Computed values

Zn2SiO4-III | HSE06 with spin-orbit coupling where it matters, at 300 K | electron density-of-states effective mass (HSE06): 0.39 m_e
CaPt in Cmcm, (101) surface | r²SCAN | surface energy σ: 0.86 J/m2
CaRe2O8 in P-3m1 | r²SCAN+rVV10 | crystal density: 5.27 g/cm^3 | E_hull (compound itself excluded from the hull): -134 meV atom⁻¹ | cohesive energy Ec: 5.83 eV atom⁻¹; vs experimental value: CaRe2O8 (phase not stated): density = 4.94 g/cm³
VRh18Zn10B8 in P4/mbm, H interstitial defect | r²SCAN | H binding energy (one added atom): -0.20 eV | effective volume of one added hydrogen atom: 4.1 Å^3 | M_tot(host cell + one H atom) − M_tot(host cell): -0.11 Bohr magnetons
W2Be in I4/mcm | r²SCAN | net magnetic moment μ: 0.00 μ_B/atom
UPd2Al3 in P6/mmm | r²SCAN | crystal density: 8.33 g/cm^3 | E_hull (compound itself excluded from the hull): -31 meV atom⁻¹ | cohesive energy Ec: 4.80 eV atom⁻¹ | DOS at the Fermi level: 0.31 per eV per atom
Ti6N in P-31m, O interstitial defect | r²SCAN | O binding energy (one added atom): 6.16 eV | effective volume of one added oxygen atom: 2.0 Å^3 | M_tot(host cell + one O atom) − M_tot(host cell): 0.00 Bohr magnetons
chalcopyrite LiGaTe2 in I-42d | the study of doping limits (r²SCAN, against HSE06's band edges) | E_CBM − E_pin for n-type doping: 0.85 eV | p-type doping limit relative to the valence band maximum: 0.19 eV | larger of the n-type and p-type doping limits: 0.85 eV
SrIn2As2 in P6_3/mmc | r²SCAN | crystal density: 5.44 g/cm^3 | E_hull (compound itself excluded from the hull): -62 meV atom⁻¹ | cohesive energy Ec: 3.27 eV atom⁻¹
m-HfO2, Li interstitial defect | r²SCAN, against HSE06's band edges | donor depth below Ec: 0.51 eV | depth of the defect's deepest level from the nearer band edge: 0.51 eV
La9Sb5O5 in P4/n | r²SCAN+rVV10 | crystal density: 6.34 g/cm^3 | E_hull (compound itself excluded from the hull): -8 meV atom⁻¹ | cohesive energy Ec: 5.98 eV atom⁻¹ | DOS at the Fermi level: 0.34 per eV per atom
TaWSi in Pnma | r²SCAN | cell volume per atom: 15.4 Å^3/atom